Crystal; Space group; System; Theory; N↑ − N↓ in the atom's Voronoi cell [electrons]
monoclinic HfO2; P21/c; Ta on Hf's site next to Zr on Hf's site, charge 0, spin 1/2, about C1 symmetry, nucleus: Hf with 7 O at 2.04 to 2.25 Å, 3.44 Å from the atom with the most spin; r²SCAN on HSE06 geometries; 0.010